* gas-phase NiCl₂ + SiCl₃ abstraction product complex before separation into NiCl and SiCl₄, 2S+1 = 2: ωB97X-D3(BJ) length of the Ni–Cl bond that is cleaved in the reaction 2.35 Å, bond order (Mayer) of the Ni–Cl bond broken on going from reactants to products 0.36, Si-Cl bond distance (bond that forms during the reaction) 2.06 Å, silicon-chlorine bond order from Mayer analysis for the bond that the reaction forms 1.06
* the transition state of the gas-phase silylation NiCl2 + SiHCl3 → Ni(SiCl3)Cl + HCl, singlet path: ωB97X-V r(Ni–Cl) for the bond being broken 2.08 Å, order of the breaking nickel-chlorine bond from Mayer analysis 0.88, r(H–Si) for the bond being broken 2.48 Å, order of the breaking hydrogen-silicon bond from Mayer analysis 0.07, r_Ni–Si (forming bond) 2.24 Å, Mayer's bond order for the nascent nickel-silicon bond 0.75
* gas-phase ligand exchange CpNi(allyl) + SiCl(CH₃)₃ → CpNiCl + Si(CH₂CHCH₂)(CH₃)₃: ωB97X-D3(BJ) Ni-Cl distance (new bond, first product) 2.10 Å, Ni–Cl Mayer bond order in the first product (new bond) 1.02, Hirshfeld charge q(Ni) in the first product 0.26 e, d(Si–C) of the new bond in the second product 1.89 Å, MBO(Si–C) for the new bond in the second product 1.03, net charge on Si in the second product from Hirshfeld population analysis 0.39 e